Relaxed structures from a DFT study of Au on Mg's site in MgZnSe2 (P-4m2)

They can include metastable forms and reference structures, such as a clean host or a free molecule. Learned potentials proposed many of the starting structures, and made any amorphous part.

A periodic cell (AuMg11Se24Zn12, charge -1), relaxed in r2SCAN+rVV10 with forces of up to 0.14 eV/Å left:
48
Lattice="-4.0806 -8.1612 -5.8158 4.0806 -8.1612 5.8158 -8.1612 4.0806 5.8158" pbc="T T T"
Zn -2.06 -10.217 -2.87
Zn -6.111 -6.098 -2.879
Zn -2.053 -6.089 -2.863
Se -2.012 -12.269 -1.504
Se -6.132 -8.157 -1.502
Se -2.017 -8.154 -1.503
Se -6.14 -4.062 -1.475
Se -2.03 -4.048 -1.484
Mg -4.058 -12.258 0.002
Mg 0.008 -8.164 0.029
Mg -8.178 -8.145 0.004
Mg -4.07 -8.143 -0.013
Mg -8.233 -4.074 0.017
Mg -4.082 -4.064 0.018
Au -11.973 -4.028 0.026
Mg 0.007 -4.017 0.041
Se -4.045 -10.189 1.494
Se 0.012 -10.22 1.522
Se -8.174 -6.115 1.545
Se -4.079 -6.116 1.538
Se 0.006 -6.107 1.523
Se -8.176 -2.034 1.546
Se 0.005 -14.242 1.624
Se -4.077 -2.032 1.552
Se 0.011 -2.043 1.598
Zn -6.105 -10.201 2.861
Zn -2.021 -10.221 2.91
Zn 2.042 -10.162 2.942
Zn 2.039 -6.168 2.943
Zn -6.127 -6.123 2.914
Zn -2.022 -6.133 2.91
Zn -6.127 -2.034 2.915
Zn -2.012 -2.044 2.921
Se -6.016 -12.253 4.145
Se -6.113 -8.176 4.278
Se -2.013 -8.174 4.293
Se 2.098 -8.166 4.296
Se -6.119 -4.08 4.298
Se -2.036 -4.099 4.31
Se -6.134 0.01 4.29
Mg -8.138 -8.22 5.843
Mg -4.069 -8.18 5.801
Mg 0.078 -8.182 5.786
Mg -4.077 -4.088 5.829
Se -4.093 -6.144 7.323
Se 0.036 -6.149 7.32
Se -4.09 -2.032 7.327
Zn -2.026 -6.144 8.669

A periodic cell (AuMg11Se24Zn12, atomic moments summing to 0.7 μB), relaxed in r2SCAN+rVV10 with forces of up to 0.14 eV/Å left:
48
Lattice="-4.0806 -8.1612 -5.8158 4.0806 -8.1612 5.8158 -8.1612 4.0806 5.8158" pbc="T T T"
Zn -2.089 -10.204 -2.92
Zn -6.121 -6.16 -2.883
Se -2.066 -12.296 -1.573
Se -6.147 -8.187 -1.502
Se -2.045 -8.201 -1.493
Se -6.168 -4.108 -1.513
Se -2.069 -4.104 -1.505
Mg -4.101 -8.178 0.009
Mg 0.002 -8.2 0.011
Mg -8.248 -4.089 -0.01
Mg -4.124 -4.096 0.012
Mg -0.022 -4.016 0
Se -0.037 -10.298 1.466
Se -4.071 -10.229 1.51
Se -8.202 -6.125 1.526
Se -4.096 -6.139 1.531
Se -0.026 -6.115 1.49
Se -8.153 -2.051 1.521
Se -4.096 -2.06 1.54
Se 0.07 -14.288 1.64
Se -0.076 -1.981 1.554
Zn -6.115 -10.219 2.877
Zn -2.04 -10.247 2.902
Zn -2.045 -6.154 2.901
Zn -6.149 -6.125 2.895
Zn -2.072 -2.071 2.942
Zn -6.13 -2.036 2.919
Zn -10.115 -2.078 2.978
Se 1.941 -8.276 4.139
Se -6.199 -12.206 4.271
Se -6.117 -8.177 4.261
Se -2.013 -8.2 4.271
Se -6.136 -4.09 4.284
Se -2.048 -4.125 4.295
Se -6.149 0.016 4.288
Mg -8.17 -8.272 5.753
Mg -4.068 -8.193 5.779
Mg 0.024 -8.191 5.829
Au 3.809 -7.996 5.799
Mg -4.097 -4.105 5.804
Mg 0.001 -4.112 5.808
Mg -4.115 -0.002 5.817
Se -4.08 -6.159 7.306
Se -4.086 -2.057 7.313
Se 0.008 -6.14 7.35
Zn -6.146 -6.254 8.621
Zn -2.063 -6.094 8.727
Zn -6.131 -2.088 8.664

A periodic cell (AuMg11Se24Zn12, net moment 1 μB), relaxed in HSE06 with forces of up to 0.16 eV/Å left:
48
Lattice="-4.0806 -8.1612 -5.8158 4.0806 -8.1612 5.8158 -8.1612 4.0806 5.8158" pbc="T T T"
Zn -2.062 -10.181 -2.898
Zn -6.097 -6.151 -2.907
Se -2.041 -12.273 -1.55
Se -6.139 -8.159 -1.488
Se -2.022 -8.166 -1.491
Se -6.133 -4.097 -1.521
Se -2.045 -4.079 -1.505
Mg -4.062 -12.256 -0.003
Mg 0.013 -8.173 0.025
Mg -8.192 -8.132 0.007
Mg -4.077 -8.144 0
Mg -8.211 -4.061 -0.017
Mg -4.096 -4.077 0.008
Mg -0.011 -3.998 0.01
Se -0.009 -10.281 1.464
Se -4.049 -10.197 1.486
Se -8.191 -6.092 1.522
Se -4.086 -6.113 1.528
Se 0.005 -6.089 1.504
Se -8.148 -2.027 1.512
Se -4.094 -2.038 1.536
Se 0.08 -14.347 1.577
Se -0.07 -1.97 1.59
Zn -6.097 -10.168 2.849
Zn -2.021 -10.224 2.896
Zn -6.14 -6.095 2.904
Zn -2.032 -6.134 2.902
Zn -6.131 -2.008 2.921
Zn -2.095 -2.05 2.968
Zn -10.132 -2.047 2.957
Se 2.039 -8.243 4.22
Se -6.145 -12.165 4.251
Se -6.107 -8.151 4.267
Se -2.002 -8.182 4.283
Se -6.129 -4.06 4.298
Se -2.041 -4.109 4.316
Se -6.142 0.049 4.296
Mg -8.147 -8.264 5.769
Mg -4.059 -8.165 5.782
Mg 0.054 -8.175 5.813
Au 4.033 -8.147 5.8
Mg -4.09 -4.085 5.818
Se -4.071 -6.136 7.312
Se 0.024 -6.131 7.336
Se -4.078 -2.028 7.309
Zn -6.132 -6.184 8.658
Zn -2.046 -6.069 8.719
Zn -6.103 -2.081 8.706

A periodic cell (AuMg11Se24Zn12, charge -1), relaxed in HSE06 with forces of up to 0.10 eV/Å left:
48
Lattice="-4.0806 -8.1612 -5.8158 4.0806 -8.1612 5.8158 -8.1612 4.0806 5.8158" pbc="T T T"
Zn -2.069 -10.202 -2.89
Zn -6.092 -6.095 -2.898
Zn -2.063 -6.09 -2.89
Se -2.024 -12.259 -1.516
Se -6.132 -8.145 -1.501
Se -2.028 -8.144 -1.51
Se -6.136 -4.054 -1.478
Se -2.031 -4.042 -1.503
Au -0.016 -16.288 -0.024
Mg -4.061 -12.251 0.004
Mg 0.006 -12.305 0.01
Mg -8.173 -8.139 0.009
Mg -4.075 -8.14 -0.01
Mg -0.002 -8.149 0.013
Mg -8.219 -4.061 0.005
Mg -4.073 -4.053 0.008
Mg 0 -3.991 0.021
Se -4.065 -10.185 1.497
Se -0.009 -10.217 1.485
Se -8.174 -6.102 1.536
Se -4.081 -6.105 1.527
Se -0.017 -6.085 1.488
Se -8.169 -2.025 1.54
Se -4.071 -2.025 1.545
Se 0.008 -14.263 1.576
Se 0.006 -2.018 1.57
Zn -6.112 -10.226 2.901
Zn -2.03 -10.204 2.905
Zn 2.023 -10.173 2.903
Zn -6.13 -6.115 2.913
Zn -2.028 -6.118 2.913
Zn 2.02 -6.137 2.906
Zn -6.122 -2.018 2.916
Zn -2.003 -2.035 2.921
Se 2.016 -8.155 4.244
Se -6.105 -12.234 4.257
Se -6.121 -8.166 4.285
Se -2.035 -8.162 4.305
Se -6.12 -4.07 4.304
Se -2.046 -4.087 4.324
Se -6.128 0.026 4.298
Mg -4.084 -8.162 5.812
Mg 0.052 -8.163 5.804
Mg -4.084 -4.078 5.839
Se -4.083 -6.129 7.334
Se 0.026 -6.132 7.333
Se -4.086 -2.022 7.332
Zn -2.025 -6.085 8.718

A periodic cell (AuMg11Se24Zn12, net moment 1 μB), relaxed in HSE06:
48
Lattice="-4.0806 -8.1612 -5.8158 4.0806 -8.1612 5.8158 -8.1612 4.0806 5.8158" pbc="T T T"
Zn -2.018 -10.16 -2.87
Zn -6.138 -6.13 -2.876
Se -2.044 -12.247 -1.535
Se -6.139 -8.151 -1.479
Se -2.018 -8.141 -1.473
Se -6.119 -4.075 -1.514
Se -2.047 -4.052 -1.514
Mg -4.072 -12.238 0.001
Mg 0.021 -8.15 0.038
Mg -8.185 -8.139 0.02
Mg -4.081 -8.138 0.011
Mg -8.184 -4.063 -0.006
Mg -4.086 -4.065 0.014
Mg -0.004 -3.98 -0.006
Se -0.011 -10.256 1.484
Se -4.056 -10.19 1.5
Se -8.171 -6.094 1.53
Se -4.088 -6.104 1.533
Se -0.006 -6.057 1.504
Se -8.155 -2.026 1.52
Se -4.087 -2.025 1.534
Se 0.032 -14.334 1.608
Se -0.02 -1.958 1.61
Zn -6.1 -10.193 2.873
Zn -2.03 -10.204 2.904
Zn -6.131 -6.105 2.92
Zn -2.038 -6.118 2.906
Zn -6.129 -2.019 2.92
Zn -10.145 -2.036 2.956
Zn -2.08 -2.023 2.954
Se 1.996 -8.184 4.224
Se -6.094 -12.205 4.253
Se -6.115 -8.163 4.284
Se -2.027 -8.161 4.285
Se -6.121 -4.062 4.306
Se -2.036 -4.082 4.303
Se -6.128 0.039 4.295
Mg -8.157 -8.244 5.79
Mg -4.07 -8.156 5.799
Mg 0.023 -8.161 5.809
Au 4.043 -8.141 5.811
Mg -4.077 -4.071 5.818
Se -4.071 -6.12 7.317
Se 0.018 -6.12 7.327
Se -4.078 -2.029 7.328
Zn -6.125 -6.13 8.674
Zn -2.036 -6.083 8.711
Zn -6.118 -2.046 8.707

A periodic cell (AuMg11Se24Zn12, charge +1, net moment 2 μB), relaxed in HSE06 with forces of up to 0.13 eV/Å left:
48
Lattice="-4.0806 -8.1612 -5.8158 4.0806 -8.1612 5.8158 -8.1612 4.0806 5.8158" pbc="T T T"
Zn -6.163 -6.135 -2.849
Se -2.033 -12.258 -1.519
Se -6.132 -8.158 -1.481
Se -2.031 -8.161 -1.462
Se -6.19 -4.083 -1.496
Se -2.076 -4.071 -1.512
Mg -4.075 -12.235 -0.001
Mg -4.088 -8.163 0.035
Mg -8.257 -4.08 0.027
Mg -4.125 -4.086 0.015
Se -0.002 -10.261 1.506
Se -4.069 -10.217 1.539
Se -8.175 -6.116 1.529
Se -4.08 -6.119 1.535
Se 0.009 -6.069 1.499
Se -8.178 -2.03 1.512
Se -4.08 -2.032 1.516
Se 0.01 -14.363 1.607
Se 0.008 -1.96 1.6
Zn -6.146 -10.152 2.854
Zn -2.026 -10.214 2.921
Zn -6.123 -6.111 2.911
Zn -2.028 -6.119 2.897
Zn -6.133 -2.04 2.897
Zn -10.148 -6.096 2.973
Zn -10.146 -2.062 2.971
Zn -2.092 -2.016 2.952
Se -6.218 -12.25 4.209
Se 2.131 -8.174 4.183
Se -6.106 -8.168 4.286
Se -1.951 -8.162 4.283
Se -6.131 -4.072 4.287
Se -2.019 -4.08 4.282
Se -6.144 0.012 4.276
Mg -8.14 -8.243 5.793
Mg -4.032 -8.185 5.763
Mg 0.094 -8.163 5.82
Au 4.052 -8.157 5.812
Mg -8.136 -4.084 5.842
Mg -4.078 -4.076 5.773
Mg -4.116 0.028 5.805
Mg -8.175 0.076 5.788
Se -4.077 -6.138 7.264
Se 0.016 -6.119 7.329
Se -4.078 -2.03 7.284
Zn -6.093 -6.194 8.646
Zn -2.066 -6.171 8.649
Zn -6.095 -1.99 8.654

A periodic cell (AuMg11Se24Zn12, charge +3, net moment 2 μB), relaxed in HSE06:
48
Lattice="-4.0806 -8.1612 -5.8158 4.0806 -8.1612 5.8158 -8.1612 4.0806 5.8158" pbc="T T T"
Zn -6.437 -6.231 -2.855
Se -6.093 -4.175 -1.609
Se -2.139 -12.087 -1.519
Se -6.136 -8.191 -1.516
Se -2.023 -8.164 -1.463
Se -2.028 -4.147 -1.435
Mg -8.179 -8.132 -0.005
Mg -4.102 -8.098 0.008
Au -11.72 -4.592 0.016
Mg -4.143 -4.156 0.015
Mg -8.108 -4.099 -0.027
Mg 0.044 -8.215 0.063
Mg 0.053 -4.129 0.083
Se -0.669 -14.561 0.874
Se -8.089 -2.002 1.424
Se -0.025 -10.319 1.521
Se -4.05 -10.143 1.496
Se -8.133 -6.101 1.506
Se -4.083 -2.103 1.5
Se 0.057 -6.185 1.609
Se -4.052 -6.124 1.559
Se -0.077 -2.141 1.709
Zn -6.084 -10.026 2.813
Zn -2.078 -10.255 2.921
Zn -6.095 -6.066 2.905
Zn -2.027 -6.138 2.934
Zn -10.132 -6.011 2.865
Zn -6.091 -2.035 2.896
Zn -2.193 -2.098 3.02
Zn -9.604 -2.091 3.233
Se -6.011 -12.135 4.142
Se -1.917 -8.211 4.262
Se -6.043 -8.105 4.291
Se -2.112 -4.129 4.333
Se -6.172 -4.047 4.283
Se -6.144 -0.01 4.308
Se 2.333 -7.491 4.926
Mg -8.158 -8.074 5.588
Mg -3.968 -8.09 5.75
Mg -4.165 -4.035 5.803
Mg -0.101 -4 5.827
Mg -0.084 -8.173 5.978
Se -4.098 -6.079 7.327
Se -0.181 -6.057 7.323
Se -4.059 -2.007 7.33
Zn -6.108 -6.698 8.38
Zn -6.041 -1.74 8.641
Zn -2.146 -6.148 8.792

A periodic cell (AuMg11Se24Zn12, charge +2, net moment 1 μB), relaxed in HSE06 with forces of up to 0.13 eV/Å left:
48
Lattice="-4.0806 -8.1612 -5.8158 4.0806 -8.1612 5.8158 -8.1612 4.0806 5.8158" pbc="T T T"
Zn -6.174 -6.165 -2.849
Se -2.05 -12.255 -1.532
Se -6.137 -8.161 -1.469
Se -6.182 -4.099 -1.523
Se -2.093 -4.084 -1.513
Se -2.031 -8.16 -1.446
Mg -4.084 -12.223 0.002
Mg -4.092 -8.155 0.046
Mg -8.241 -4.069 0.024
Mg -4.142 -4.093 0.024
Au -0.012 -0.011 0.007
Se -0.001 -10.281 1.506
Se -4.056 -10.211 1.537
Se -8.186 -6.103 1.528
Se -4.084 -6.116 1.539
Se 0.019 -6.064 1.52
Se -8.162 -2.017 1.499
Se -4.105 -2.032 1.512
Se 0.056 -14.414 1.61
Se -0.056 -1.91 1.631
Zn -6.13 -10.087 2.823
Zn -2.024 -10.216 2.923
Zn -6.127 -6.085 2.909
Zn -2.037 -6.12 2.893
Zn -6.142 -2.021 2.908
Zn -10.144 -6.069 2.968
Zn -10.086 -2.077 2.986
Zn -2.168 -2.015 2.985
Se -6.238 -12.18 4.211
Se 2.165 -8.217 4.199
Se -1.929 -8.162 4.271
Se -6.088 -8.14 4.286
Se -6.134 -4.053 4.288
Se -2.018 -4.084 4.278
Se -6.151 0.04 4.284
Mg -8.13 -8.246 5.757
Mg -4.009 -8.17 5.757
Mg 0.088 -8.159 5.838
Mg -8.126 -4.087 5.842
Mg -4.082 -4.066 5.763
Mg -4.126 0.042 5.811
Mg -8.183 0.084 5.78
Se -4.069 -6.119 7.263
Se 0.015 -6.103 7.331
Se -4.069 -2.025 7.282
Zn -6.086 -6.236 8.616
Zn -2.074 -6.155 8.649
Zn -6.07 -1.987 8.648

A periodic cell (AuMg11Se24Zn12, net moment 1 μB), relaxed in DD-RSH-CAM with forces of up to 0.12 eV/Å left:
48
Lattice="-4.0806 -8.1612 -5.8158 4.0806 -8.1612 5.8158 -8.1612 4.0806 5.8158" pbc="T T T"
Zn -2.056 -10.182 -2.894
Zn -6.104 -6.151 -2.904
Se -2.041 -12.275 -1.535
Se -6.138 -8.158 -1.471
Se -2.022 -8.166 -1.474
Se -6.127 -4.097 -1.507
Se -2.047 -4.079 -1.49
Mg -4.062 -12.256 -0.003
Mg 0.013 -8.173 0.027
Mg -8.192 -8.131 0.006
Mg -4.076 -8.143 0.002
Mg -8.202 -4.061 -0.019
Mg -4.095 -4.077 0.01
Mg -0.012 -4.001 0.009
Se -0.011 -10.281 1.449
Se -4.047 -10.197 1.47
Se -8.19 -6.091 1.505
Se -4.087 -6.113 1.514
Se 0.003 -6.088 1.487
Se -8.145 -2.027 1.495
Se -4.097 -2.038 1.52
Se 0.081 -14.339 1.574
Se -0.071 -1.977 1.587
Zn -6.095 -10.165 2.845
Zn -2.022 -10.224 2.896
Zn -6.14 -6.094 2.904
Zn -2.032 -6.134 2.902
Zn -6.131 -2.008 2.922
Zn -10.124 -2.048 2.96
Zn -2.103 -2.05 2.973
Se 2.018 -8.245 4.228
Se -6.125 -12.163 4.258
Se -6.106 -8.15 4.281
Se -2.007 -8.181 4.295
Se -6.129 -4.06 4.313
Se -2.04 -4.109 4.331
Se -6.143 0.05 4.311
Mg -8.147 -8.26 5.767
Mg -4.059 -8.165 5.782
Mg 0.044 -8.177 5.81
Au 4.034 -8.147 5.802
Mg -4.089 -4.085 5.818
Se -4.07 -6.137 7.296
Se 0.024 -6.134 7.317
Se -4.079 -2.027 7.293
Zn -6.133 -6.187 8.655
Zn -2.043 -6.069 8.717
Zn -6.105 -2.082 8.704

A periodic cell (AuMg11Se24Zn12, charge -1), relaxed in DD-RSH-CAM:
48
Lattice="-4.0806 -8.1612 -5.8158 4.0806 -8.1612 5.8158 -8.1612 4.0806 5.8158" pbc="T T T"
Zn -2.062 -10.204 -2.884
Zn -6.097 -6.096 -2.892
Zn -2.059 -6.089 -2.887
Se -2.027 -12.257 -1.5
Se -6.13 -8.148 -1.488
Se -2.029 -8.144 -1.495
Se -6.132 -4.053 -1.474
Se -2.039 -4.041 -1.489
Mg -4.063 -12.248 0.003
Mg -8.171 -8.138 0.009
Mg -4.076 -8.142 -0.007
Mg -0.001 -8.148 0.012
Mg -8.207 -4.061 0.004
Mg -4.08 -4.053 0.011
Mg -0.002 -4.001 0.019
Se -4.063 -10.187 1.488
Se -0.016 -10.211 1.478
Se -8.172 -6.101 1.524
Se -4.085 -6.106 1.514
Se -0.017 -6.089 1.484
Se -8.17 -2.025 1.524
Se -4.073 -2.025 1.535
Se 0.006 -14.238 1.581
Se 0.006 -2.041 1.573
Zn -6.11 -10.217 2.895
Zn -2.032 -10.202 2.906
Zn 2.02 -10.18 2.894
Zn -6.13 -6.111 2.915
Zn -2.033 -6.122 2.909
Zn 2.021 -6.133 2.906
Zn -6.125 -2.019 2.915
Zn -2.008 -2.041 2.927
Se 1.991 -8.16 4.239
Se -6.08 -12.232 4.25
Se -6.116 -8.162 4.298
Se -2.032 -8.16 4.312
Se -6.118 -4.067 4.317
Se -2.042 -4.094 4.331
Se -6.126 0.021 4.311
Au -8.174 -12.206 5.792
Mg -8.153 -8.213 5.825
Mg -4.079 -8.16 5.811
Mg 0.042 -8.162 5.809
Mg -4.08 -4.077 5.835
Se -4.08 -6.126 7.319
Se 0.027 -6.125 7.321
Se -4.087 -2.023 7.317
Zn -2.022 -6.092 8.717

A periodic cell (AuMg11Se24Zn12, net moment 1 μB), relaxed in DD-RSH-CAM:
48
Lattice="-4.0806 -8.1612 -5.8158 4.0806 -8.1612 5.8158 -8.1612 4.0806 5.8158" pbc="T T T"
Zn -2.018 -10.16 -2.87
Zn -6.138 -6.13 -2.876
Se -2.043 -12.247 -1.523
Se -6.139 -8.151 -1.467
Se -2.017 -8.141 -1.461
Se -6.119 -4.075 -1.501
Se -2.047 -4.053 -1.502
Mg -4.072 -12.238 0.001
Mg 0.021 -8.15 0.038
Mg -8.186 -8.139 0.02
Mg -4.08 -8.138 0.011
Mg -8.185 -4.063 -0.006
Mg -4.085 -4.065 0.014
Mg -0.004 -3.98 -0.006
Se -0.01 -10.256 1.471
Se -4.057 -10.19 1.487
Se -8.171 -6.094 1.517
Se -4.088 -6.104 1.52
Se -0.006 -6.057 1.492
Se -8.155 -2.026 1.507
Se -4.088 -2.025 1.522
Se 0.033 -14.334 1.596
Se -0.02 -1.958 1.597
Zn -6.101 -10.193 2.874
Zn -2.03 -10.204 2.904
Zn -6.131 -6.104 2.92
Zn -2.038 -6.118 2.906
Zn -6.129 -2.018 2.92
Zn -10.146 -2.036 2.955
Zn -2.08 -2.023 2.954
Se 1.997 -8.184 4.237
Se -6.095 -12.205 4.265
Se -6.116 -8.163 4.296
Se -2.027 -8.161 4.298
Se -6.121 -4.062 4.318
Se -2.036 -4.082 4.316
Se -6.128 0.039 4.308
Mg -8.157 -8.244 5.79
Mg -4.071 -8.156 5.799
Mg 0.024 -8.161 5.809
Au 4.043 -8.141 5.811
Mg -4.077 -4.072 5.818
Se -4.072 -6.12 7.304
Se 0.018 -6.12 7.315
Se -4.079 -2.029 7.315
Zn -6.125 -6.13 8.674
Zn -2.036 -6.083 8.712
Zn -6.118 -2.046 8.707

A periodic cell (AuMg11Se24Zn12, charge +1, net moment 2 μB), relaxed in DD-RSH-CAM:
48
Lattice="-4.0806 -8.1612 -5.8158 4.0806 -8.1612 5.8158 -8.1612 4.0806 5.8158" pbc="T T T"
Zn -6.168 -6.135 -2.844
Se -2.034 -12.26 -1.501
Se -6.131 -8.158 -1.464
Se -6.191 -4.081 -1.48
Se -2.077 -4.069 -1.493
Se -2.031 -8.161 -1.443
Mg -4.075 -12.235 -0.001
Mg -4.088 -8.163 0.037
Mg -8.252 -4.08 0.029
Mg -4.127 -4.086 0.016
Se -0.004 -10.261 1.489
Se -4.068 -10.217 1.524
Se -8.175 -6.116 1.513
Se -4.081 -6.119 1.52
Se 0.006 -6.069 1.483
Se -8.177 -2.029 1.496
Se -4.081 -2.032 1.5
Se 0.014 -14.352 1.607
Se 0.01 -1.971 1.597
Zn -6.146 -10.145 2.848
Zn -2.026 -10.213 2.921
Zn -6.123 -6.11 2.911
Zn -2.029 -6.12 2.897
Zn -6.133 -2.04 2.897
Zn -10.141 -6.096 2.981
Zn -10.138 -2.061 2.979
Zn -2.099 -2.016 2.957
Se -6.208 -12.251 4.213
Se 2.12 -8.176 4.183
Se -6.106 -8.167 4.302
Se -1.95 -8.162 4.298
Se -6.132 -4.071 4.302
Se -2.018 -4.081 4.297
Se -6.144 0.011 4.292
Mg -8.139 -8.239 5.792
Mg -4.031 -8.184 5.761
Mg 0.091 -8.163 5.819
Au 4.048 -8.154 5.812
Mg -8.136 -4.084 5.843
Mg -4.077 -4.076 5.771
Mg -4.115 0.027 5.805
Mg -8.175 0.071 5.787
Se -4.077 -6.138 7.245
Se 0.018 -6.119 7.312
Se -4.079 -2.031 7.265
Zn -6.094 -6.201 8.639
Zn -2.066 -6.179 8.643
Zn -6.096 -1.985 8.649

A periodic cell (AuMg11Se24Zn12, charge +3, net moment 2 μB), relaxed in DD-RSH-CAM:
48
Lattice="-4.0806 -8.1612 -5.8158 4.0806 -8.1612 5.8158 -8.1612 4.0806 5.8158" pbc="T T T"
Zn -6.436 -6.231 -2.835
Se -6.087 -4.17 -1.59
Se -2.144 -12.105 -1.506
Se -6.137 -8.195 -1.494
Se -2.024 -8.167 -1.446
Se -2.025 -4.132 -1.416
Mg -8.182 -8.13 -0.006
Mg -4.1 -8.098 0.008
Au -11.697 -4.615 0.016
Mg -4.138 -4.156 0.015
Mg -8.101 -4.092 -0.028
Mg 0.041 -8.221 0.064
Mg 0.05 -4.134 0.087
Se -0.657 -14.563 0.858
Se -8.101 -1.998 1.412
Se -0.027 -10.323 1.506
Se -4.047 -10.142 1.48
Se -8.142 -6.098 1.49
Se -4.055 -6.124 1.545
Se -4.084 -2.105 1.487
Se 0.05 -6.192 1.588
Se -0.086 -2.153 1.701
Zn -6.082 -10.023 2.809
Zn -2.078 -10.253 2.919
Zn -6.1 -6.063 2.901
Zn -2.03 -6.136 2.933
Zn -10.138 -6.016 2.873
Zn -6.096 -2.031 2.895
Zn -2.197 -2.1 3.026
Zn -9.614 -2.086 3.237
Se -5.997 -12.125 4.152
Se -1.916 -8.21 4.275
Se -6.041 -8.102 4.304
Se -2.115 -4.133 4.35
Se -6.177 -4.045 4.296
Se -6.148 -0.004 4.321
Se 2.336 -7.5 4.941
Mg -8.158 -8.063 5.576
Mg -3.966 -8.09 5.749
Mg -4.168 -4.037 5.801
Mg -0.106 -3.998 5.828
Mg -0.095 -8.177 5.987
Se -4.092 -6.078 7.309
Se -0.164 -6.056 7.308
Se -4.055 -2.007 7.307
Zn -6.106 -6.685 8.385
Zn -6.041 -1.741 8.618
Zn -2.139 -6.14 8.785

A periodic cell (AuMg11Se24Zn12, charge +2, net moment 3 μB), relaxed in DD-RSH-CAM:
48
Lattice="-4.0806 -8.1612 -5.8158 4.0806 -8.1612 5.8158 -8.1612 4.0806 5.8158" pbc="T T T"
Zn -6.192 -6.165 -2.841
Se -2.051 -12.257 -1.512
Se -6.174 -4.096 -1.51
Se -2.104 -4.091 -1.506
Se -6.138 -8.161 -1.449
Se -2.032 -8.16 -1.428
Mg -4.085 -12.222 0.002
Mg -4.092 -8.154 0.049
Mg -8.216 -4.071 0.031
Mg -4.145 -4.095 0.029
Au -0.01 -0.029 0.008
Se 0.009 -10.271 1.505
Se -4.057 -10.212 1.519
Se -8.181 -6.104 1.509
Se -4.086 -6.116 1.525
Se 0.01 -6.068 1.501
Se -8.159 -2.016 1.48
Se -4.107 -2.032 1.496
Se 0.031 -14.379 1.577
Se -0.042 -1.96 1.634
Zn -6.129 -10.082 2.82
Zn -2.027 -10.213 2.922
Zn -6.127 -6.083 2.909
Zn -2.04 -6.12 2.894
Zn -6.141 -2.022 2.909
Zn -10.122 -6.073 2.981
Zn -10.085 -2.087 2.976
Zn -2.176 -2.014 2.989
Se -6.201 -12.186 4.224
Se 2.135 -8.188 4.23
Se -1.933 -8.162 4.283
Se -6.085 -8.138 4.299
Se -6.134 -4.053 4.303
Se -2.015 -4.084 4.291
Se -6.151 0.037 4.3
Mg -8.129 -8.214 5.744
Mg -4.008 -8.17 5.752
Mg 0.061 -8.154 5.847
Mg -8.125 -4.086 5.842
Mg -4.081 -4.065 5.76
Mg -4.126 0.039 5.812
Mg -8.186 0.058 5.769
Se -4.065 -6.12 7.241
Se 0.012 -6.1 7.315
Se -4.069 -2.027 7.265
Zn -6.072 -6.23 8.623
Zn -2.074 -6.167 8.645
Zn -6.077 -1.972 8.636
